## ordered Cs0.5K0.5NaTe [P-3m1, trigonal]
r2SCAN results
volume: 37.7 Å³ per atom

## ordered Mo0.875W0.125N [C2/m, monoclinic]
PET-OMat-S (machine-learned potential) results
volume: 10.1 Å³ per atom

## Zn2PdTa [P4/mmm, tetragonal]
SevenNet-0 (machine-learned potential) results
remark: doubtful: it relaxed to a cell whose proportions differ from the given one's by over 8%
volume: 15.4 Å³ per atom

## SnCd2SeS3 [P1, triclinic]
r2SCAN results
volume: 26.6 Å³ per atom

## SrAg2TeS [Cmcm]
BEEF-vdW results
volume: 27.3 Å³ per atom

## NiScLaP2 [P63mc, hexagonal]
PBEsol results
volume: 18.4 Å³ per atom

## PbZr2Ba3O9 [P-3m1, trigonal]
mBEEF results
volume: 15.2 Å³ per atom

## AuPd3W [Cm, monoclinic]
EAM (force field) results
volume: 16.0 Å³ per atom